Task: estimate the DFT (r2SCAN) result for an O atom (bonded to 1 In, 1 Ga and 2 Zn; 3.47 Å from the defect) at interstitial H (charge +1; as a hydroxyl; nearest metals Zn at 2.5 Å, In at 2.6 Å, Ga at 2.7 Å, In at 2.8 Å and Zn at 2.9 Å) in amorphous mixed oxide of indium, gallium and zinc in the atomic proportions 1:1:4 (remark: not checked against measurements; a learned potential made the glass; without the cell's charged background, about 0.2 eV higher per unit of positive charge; with the core hole its sign may differ).
Answer: initial-state oxygen 1s core-electron binding energy minus its mean value in the film without defects -0.11 eV and O 1s BE shift (initial state only, same atom, defective minus pristine) -0.08 eV

Task: estimate the hybrid DFT (HSE06) result for an oxygen-site vacancy adjacent to an oxygen-site vacancy in monoclinic InGaZnO4 (indium gallium zinc oxide) (P2/m) (ordered cation arrangement, most stable geometry at each charge q) (remark: its two charges lie on unlike sites or axes; not checked against measurements).
Answer: trap level E_t − E_v (2+/0) 2.95 eV, ∂(ε(+2/0) − E_VBM)/∂P -56 meV/GPa and rate of change with pressure of E_C − E_T for the (+2/0) level 79 meV/GPa

Q: What does harmonic transition-state theory on optB88-vdW//rev-vdW-DF2 give for dissociation of adsorbed CH3NH2 into CH2NH2* and H* on Si-terminated t-WSi2(112) (tetragonal) (remark: the same calculation in rev-vdW-DF2 missed its lab check on barriers)?
A: The log10 of the forward rate constant in s⁻¹ at 200 °C is -2.4, the log10 of the forward rate constant in s⁻¹ at 300 °C is 0.4, the log10 of the forward rate constant in s⁻¹ at 400 °C is 2.3, the log10 of the reverse rate constant in s⁻¹ at 300 °C, per site at unit coverages is -0.3 and the log10 of the fraction of gas-phase collisions with the surface that lead to reaction at 300 °C is -5.9.

Task: estimate the optB88-vdW//rev-vdW-DF2 result for CH2C(O)CHC(CH2)O adsorbed on the Ni (111) facet (remark: the same calculation in rev-vdW-DF2 missed its lab check).
Answer: formation energy referenced to gas-phase CH4, H2O and H2 5.16 eV

Task: estimate the r2SCAN-D4//ωB97X-D3(BJ) result for the gas-phase DEA reaction C2H5Br + e⁻ → C2H5⁻ + Br (parent molecule: bromoethane) (remark: not checked against measurements).
Answer: 0 K thermochemical threshold energy 3.26 eV

Q: What does r2SCAN+rVV10 give for a freestanding (110)-oriented monoclinic HfO2 (P21/c) thin film with a thickness of 3 cation layers (adsorbate-free) (remark: not checked against measurements; it may have no barrier to the lower form; only metastable; the k-mesh can miss a band edge)?
A: The E_vac − E_VBM at the surface with the higher E_vac is 5.51 eV, the ionisation potential referenced to the lower of the two faces' vacuum levels is 5.39 eV, the EA (higher-vacuum-level surface) is 1.96 eV, the electron affinity (EA) on the lower-vacuum-level side is 1.85 eV and the calculated E_gap (counting any surface states) is 3.5 eV.

Task: estimate the r2SCAN+rVV10//rev-vdW-DF2 result for CCH2CHC adsorbed on the Ru (0001) facet (remark: the same calculation in rev-vdW-DF2 missed its lab check).
Answer: E_form using CH4 gas and H2 gas as references 3.55 eV

Task: estimate the ωB97X-D3(BJ) result for gaseous InMe(dmae)⁺ (singlet, cation of: (2-dimethylaminoethoxo)(methyl)indium).
Answer: vibrational zero-point energy 4.978 eV

Task: estimate the hybrid DFT (HSE06) result for arsenic incorporated on the nitrogen sublattice in wurtzite AlN (P63mc) (remark: a further charge may be stable).
Answer: lowest stable charge state q 0.00 e

Q: What does HSE06-D3(BJ)//r2SCAN+rVV10 give for the reaction O-Hf(NEtMe)3* + MeNH2 → O-Hf(NHMe)(NEtMe)2* + HNEtMe (co-reactant's ligand exchange; following O-H* + Hf(NEtMe)4 → O-Hf(NEtMe)3* + HNEtMe; the grafted Hf is bonded to one O and one OH of the surface) on silanol-terminated SiO2(101) in the α-cristobalite structure, α_OH = 4.9 OH/nm² (single silanols only) (lateral cell area of 1.63 nm²) (remark: not checked against measurements; includes a rearrangement after desorption; other bonds change too)?
A: The ΔE_des of the gaseous product is -0.48 eV.

Q: What does harmonic transition-state theory on RPBE//rev-vdW-DF2 give for the reaction CHCCH* → CHC* + CH* on Si-terminated PtSi(011) (axes b < a < c)?
A: The log10 of the forward rate constant in s⁻¹ at 200 °C is -17.0, the log10 of the forward rate constant in s⁻¹ at 300 °C is -11.6 and the log10 of the forward rate constant in s⁻¹ at 400 °C is -7.7.

Task: estimate the ωB97X-D3(BJ) result for gaseous RuF2Cl⁻ (quintet, anion of: chlorodifluororuthenium).
Answer: harmonic vibrational frequency of mode 1 of 6 (ascending order) 66 cm^-1, harmonic vibrational frequency of mode 2 of 6 (ascending order) 74 cm^-1, harmonic vibrational frequency of mode 3 of 6 (ascending order) 111 cm^-1, harmonic vibrational frequency of mode 4 of 6 (ascending order) 291 cm^-1, harmonic vibrational frequency of mode 5 of 6 (ascending order) 479 cm^-1 and harmonic vibrational frequency of mode 6 of 6 (ascending order) 490 cm^-1

Task: estimate the rev-vdW-DF2 result for H2S on unpassivated, bare Pt(111) (undissociated, 0.94 molecules/nm²) (remark: the same calculation in r2SCAN+rVV10 missed its lab check).
Answer: electronic adsorption energy ΔE_ads, exothermic negative -1.06 eV

Task: estimate the r2SCAN on r2SCAN+rVV10 geometries result for a surface Si atom (bonded to 4 Si; 1.8 Å below the surface's top heavy atom; one of 9 alike) of bare Si(111), with adatoms and rest atoms (2×2) (remark: the real surface's full reconstruction is left out).
Answer: Bader charge on Si in the ground state 0.09 e and q_Bader(Si) with the core hole (hole charge included) -1.25 e

Task: estimate the r2SCAN+rVV10 result for (1,5-cyclooctadiene)(ethylcyclopentadienyl)iridium adsorbed on bare Cu(111) (undissociated, 0.67 molecules/nm²).
Answer: adsorbate net charge from Bader analysis -0.02 e and adsorption-induced work function change -0.81 eV

Task: estimate the r2SCAN+rVV10 result for a rearranged form of amorphous Si3N4 with NH2 and NH, after adsorbing 1.7 HCl per nm² (1.16 nm² cell) (remark: a rebuilt layer, which a real surface needn't reach; one patch of a glass that a learned potential made).
Answer: shift of the vacuum level from the unmodified surface, relative to the potential deep in the slab 0.52 eV

Q: What does RPBE on rescaled r2SCAN geometries give for a freestanding nanowire (growth direction [110], diameter 0.49 nm) of cubic RhAl intermetallic (Pm-3m) (6-atom Al3Rh3 repeat unit, axial transport at 300 K) (remark: not checked against measurements)?
A: The ballistic conductance at -0.2 eV relative to the Fermi level is 2.90 G₀, the ballistic conductance at -0.1 eV relative to the Fermi level is 1.35 G₀, the ballistic conductance at +0.1 eV relative to the Fermi level is 0.915 G₀ and the ballistic conductance at +0.2 eV relative to the Fermi level is 2.55 G₀.

Task: estimate the optB88-vdW//rev-vdW-DF2 result for the reaction SiH3Br* → SiH3* + Br* on Si-terminated Mo3Si(110) (remark: not checked against measurements).
Answer: reaction energy for separately adsorbed reactants and products -0.03 eV

Q: What does ωB97M-V//PBE0-D3(BJ) give for gaseous Fe(acnac)3 (acnac: 4-methylamino-3-penten-2-onato) (remark: a ground state's spin is unsure)?
A: The spin multiplicity of the ground state is 2.

Q: What does DFT (r2SCAN) give for an In atom (bonded to 6 O; 2.43 Å from the defect) at interstitial H (charge -1; as a hydroxyl; nearest metals Zn at 2.0 Å, In at 2.4 Å, In at 2.7 Å, In at 2.7 Å and In at 3.0 Å) in a-InZnO (In:Zn = 1:1) (remark: such values missed their lab check, which had only other elements; a learned potential made the glass; metals trap two of the electrons, and in HSE06 such forms are almost never as stable as charge +1)?
A: The ¹¹⁵In quadrupole coupling C_Q (eQV_zz/h) is -71 MHz and the EFG asymmetry parameter η is 0.88.

Task: estimate the B3LYP-D4/C-PCM with no outer waters result for the aqueous [Zn(CN)(H2O)5]⁺ ion (octahedral, singlet, ligand bound by 1 C; ligand, in any protonation state: cyanide).
Answer: highest normal-mode frequency (harmonic) 3831 cm^-1

Q: What does DFT (LDA) give for polar orthorhombic Hf0.5Zr0.5O2 with Ce substituting for 6.25% of the cations (-3% biaxially strained (001) film, disorder represented by a single Hf15Zr15Ce2O64 SQS, concerted polarization flip along the tetragonal pathway) (remark: the same calculation in r2SCAN+rVV10 missed its lab check; real films switch at far lower fields)?
A: The forward intrinsic coercive field (maximum-slope estimate from the switching path) is 11.1 MV/cm and the backward intrinsic coercive field (maximum-slope estimate from the switching path) is 10.6 MV/cm.

Q: What does r2SCAN ΔSCF on r2SCAN+rVV10 geometries give for a C atom (bonded to H and 2 C, and to Mo of the surface; C-C 1.45 Å, C-surface Mo 2.20 Å; one of 3 alike) of intact adsorbed aniline on bare (110)-oriented molybdenum surface (areal coverage of 0.89 per square nanometer) (remark: its lab check passed, but had no case like this)?
A: The C 1s XPS peak position on a Fermi-referenced binding-energy scale calibrated with one measured line is 284.29 eV.

Q: What does ωB97X-D3(BJ) give for gaseous SnH2Et (name: ethyldihydridotin)?
A: The Hirshfeld charge of the tin atom is 0.29 e, the Hirshfeld partial charge of each terminal H ligand at the Sn center is -0.10 e, the Hirshfeld (stockholder) charge of the coordinated ethyl group is -0.09 e, the Hirshfeld N_α − N_β for the Sn atom is 0.78, the Hirshfeld spin density on each terminal H of the central Sn atom is 0.06 and the net Hirshfeld spin population (α − β) on CH2CH3 is 0.12.

Q: What does r2SCAN-D4//ωB97X-D3(BJ) give for the gas-phase ligand exchange Pt(acac)2 + BH3 → PtH(acac) + BH2OC(CH3)(CHC(CH3)(O)) (acac: acetylacetonate) (remark: not checked against measurements)?
A: The enthalpy of activation at 298 K (singlet pathway, from separated reactants) is 22.8 kJ mol⁻¹.

Task: estimate the optB88-vdW//rev-vdW-DF2 result for SiF2I2 adsorbed on Si-terminated NiSi2(111) (remark: the same calculation in rev-vdW-DF2 missed its lab check on binding energies).
Answer: free energy of adsorption with harmonic vibrational contributions at 200 °C and 10 Pa 0.71 eV, free energy of adsorption with harmonic vibrational contributions at 300 °C and 10 Pa 0.97 eV and free energy of adsorption with harmonic vibrational contributions at 400 °C and 10 Pa 1.23 eV

Task: estimate the DFT-PBEsol result for copper incorporated on the aluminum sublattice in B2 NiAl (Pm-3m) (remark: not checked against measurements).
Answer: one third of the trace of the isotropic elastic dipole tensor, Tr(P)/3 (positive if the defect expands the lattice) -2.2 eV

Q: What does ωB97M-V/SMD//B3LYP-D4 with 12 explicit outer waters and a learned potential's vibrations give for the aqueous conversion of [Bi(C3H4N2)(H2O)7]³⁺ (square antiprismatic, singlet, ligand bound by 1 ring N, protonated at ring N) to [Bi(C3H4N2)(H2O)5]³⁺ (pentagonal pyramidal, singlet, ligand bound by 1 ring N, protonated at ring N) (balanced by liquid water; ligand, in any protonation state: imidazole) (remark: not checked against measurements; unsure by about 10 kJ/mol)?
A: The Gibbs energy change under standard-state conditions at 25 °C is 24.0 kJ mol⁻¹.

Q: What does DFT (r2SCAN) give for the APB on (110) in cubic InP (indium phosphide) (F-43m) (slid off the ideal structure parallel to the fault plane, biaxially compressed by 2% in that plane, fault repeat distance 30 Å) (remark: not checked against measurements)?
A: The calculated BGN is 0.295 eV, the valence band maximum relative to that of the perfect crystal is 0.235 eV and the ΔE_c relative to the perfect crystal (positive = higher in energy) is -0.060 eV.

Task: estimate the HSE06 on r2SCAN geometries result for cubic C (Fd-3m) (fully relaxed (110)[001] shear deformation) (remark: the same calculation in r2SCAN missed its lab check).
Answer: theoretical strength in shear τ_th (estimated at the strain of the r²SCAN stress peak) 101.6 GPa

Task: estimate the rev-vdW-DF2 result for Al substitutional at the Sn site of freestanding single-layer 1T-SnSe2 (remark: a carrier spreads over the cell; not checked against measurements).
Answer: formation energy when neutral (from fcc Al and α-Sn) -0.36 eV

Task: estimate the rev-vdW-DF2//r2SCAN+rVV10 result for the reaction InCl3* + CO(g) → InCl3(CO)* at a top In atom (originally bonded to 5 O) on bare bixbyite In2O3(111) (1.78 nm² cell) (remark: not checked against measurements; a state may be metastable; the last uptake includes an O atom's return to its site).
Answer: reaction energy of the ligand uptake step 0.14 eV